{"compound": "Ta5B2P(101) surface", "space_group": "I4/mcm", "system": "terminated by half a layer of Ta over P and, on the other side, terminated by half a layer of Ta over B", "method": "r²SCAN", "mean E_surf [J/m^2]": 3.33, "mean tensile surface stress τ (in-plane average) [N/m]": 3.1}